Simulation summary

formula  symmetry  functional  calculated bandgap energy [eV]
Hg(AsF6)Br  P1  hybrid DFT (HSE06)  3.08
CsCuUTe₃  Cmcm, orthorhombic  hybrid DFT (HSE06)  1.60
Ca₂Zn₃Ge  Fmmm, orthorhombic  DFT (r2SCAN)  0.00
CuAuTe₄  P2/c, monoclinic  hybrid DFT (HSE06)  0.00
Ce₂HfTiN₅  Cmc2₁, orthorhombic  hybrid DFT (HSE06)  0.23
Al2GeO4  Ama2  GW (G0W0@r2SCAN)  6.78
BeCdSi₂As₄  I4̄, tetragonal  GW (G0W0@r2SCAN)  1.95
Na2LuWO4(PO4)  Ibca  hybrid DFT (HSE06)  6.46
Ta₂V₃Ir  P6₃/mmc, hexagonal  DFT (r2SCAN)  0.00
GdPuH₂I₄  P6̄m2, hexagonal  hybrid DFT (HSE06)  2.78
K₃VS₄  Pnma, orthorhombic  hybrid DFT (HSE06)  2.60
Li₂CuTaSe₄  P4̄2m, tetragonal  hybrid DFT (HSE06)  2.77